DFT results

- zinc-blende BN (111)B/tetragonal Ba2TiSi2O8 (100): r2SCAN+rVV10 with HSE06 band edges band offset VBM(film) − VBM(substrate) 3.46 eV, band offset CBM(film) − CBM(substrate) 3.40 eV
- Pnma SrSnO3(001) on I-42d CuAlS2(101): r2SCAN+rVV10 with HSE06 band edges band offset VBM(film) − VBM(substrate) -2.78 eV, band offset CBM(film) − CBM(substrate) -2.34 eV